GeSi3 (R3m), (11-20) slab, slab thickness 5.8 Å, H-passivated; PBEsol; electron affinity 3.37 eV
CsBiF6 (cesium bismuth fluoride) (R-3), (11-20) slab, 12.4 Å thick; r²SCAN+rVV10; electron affinity 6.70 eV
WZ AlAs, (10-10) slab, 14.0 Å thick; PBE+D3(BJ)+SOC; electron affinity 3.82 eV; vs experiment: AlAs (F-43m): electron affinity 3.5 eV (approximate value)
α-Ga2O3 (R-3c), (0001) slab, 4.5 Å thick; PBE; electron affinity 3.81 eV; vs experiment: Ga2O3 (β): electron affinity 4 eV (bulk)
baddeleyite-type TiO2 (P21/c), (100) surface, 4.7 Å film; HSEsol; electron affinity 4.92 eV; vs experiment: TiO2 (phase not stated): electron affinity 4.1 eV
ZrSiC2 (R3m), (11-20) slab, 9.9 Å thick; LAK; electron affinity 2.75 eV
AuBr (gold bromide), Te_Br in a sheet, doped with 5.56% tellurium; PBEsol (remark: doubtful: the cells may differ in a second way, such as a distortion that only some of them made, so their differences needn't come from the stated change); electron affinity 5.08 eV
In3Se2S (Cm), sheet, 2 layers; PBE+D3(BJ); electron affinity 4.62 eV
LaLuO3 (lanthanum lutetium oxide) (P3m1), (11-20) slab, 3.8 Å thick; revPBE; electron affinity 0.76 eV
InCu3O2 (indium copper oxide) (P2), (100) slab, 4.6 Å thick; PBEsol; electron affinity 3.59 eV
As2Se3 (P21/c), 2D slab, layer count 1; HSE06; electron affinity 3.53 eV
ZrSnS4 (P2/m), sheet, 2 layers; PBE+D3(BJ); electron affinity 6.33 eV
K4PtNiH4 (potassium platinum nickel hydride) (P4/mmm), (110) slab, 5.7 Å thick; PBE; electron affinity 1.81 eV
HfPtSe4 (hafnium platinum selenide), 2D slab; PBE; electron affinity 4.56 eV
Ga2PAs (R3m), (11-20) surface, 5.8 Å film; PBE; electron affinity 4.81 eV
SiSn (P3m1), (11-20) slab, slab thickness 8.5 Å, H-passivated; r2SCAN; electron affinity 3.32 eV
GeBi2Te4 (R-3m), sheet, 1 layer; r²SCAN+rVV10; electron affinity 4.17 eV
CdHgSSe (P3m1), (11-20) slab, 4.3 Å thick; HSEsol; electron affinity 3.78 eV
rock-salt PbSe (Fm-3m), (110) surface, 8.8 Å film; rVV10; electron affinity 3.80 eV; vs experiment: PbSe (Fm-3m): electron affinity 4.2 eV
wurtzite InSb, (10-10) slab, 15.9 Å thick; r2SCAN; electron affinity 4.07 eV; vs experiment: InSb (F-43m): electron affinity 4.69 eV
SnSiO4 (Cmmm), (010) slab, 9.7 Å thick; PBEsol; electron affinity 5.71 eV
Sn2GeSi (R3m), (11-20) slab, slab thickness 8.6 Å, H-passivated; optB88-vdW; electron affinity 3.87 eV
CuPt-ordered InGaP2 (R3m), (11-20) slab, 6.1 Å thick; PBE; electron affinity 4.68 eV
2H-WSSe (P63mc), sheet, 2 layers; HSE06@PBE (remark: doubtful); electron affinity 4.36 eV
GaAlN2 (P3m1), (11-20) surface, 9.4 Å film; PBEsol; electron affinity 3.54 eV
TiWO5 (titanium tungsten oxide) (Pmn21), (100) slab, 7.6 Å thick; r2SCAN; electron affinity 4.72 eV
α′-Ga2S3 (Cc), (010) slab, 13.1 Å thick; PBE+D3(BJ); electron affinity 4.21 eV
Cd2SbPS6, V_S^{0} (3-fold site) in a sheet, 30-atom supercell; PBE (remark: doubtful); electron affinity 4.60 eV
BN, S_N in a sheet, 1 of 16 replaced; LDA (remark: doubtful); electron affinity 2.92 eV
Al2CTe (R3m), (11-20) slab, 7.2 Å thick; PBEsol; electron affinity 3.94 eV
Al3NPAs (P3m1), (11-20) slab, 5.5 Å thick; WC; electron affinity 4.49 eV
zinc blende ZnO, (110) slab, 6.5 Å thick; PBE; electron affinity 4.65 eV; vs experiment: ZnO (P63mc): electron affinity 4.35 eV (approximate)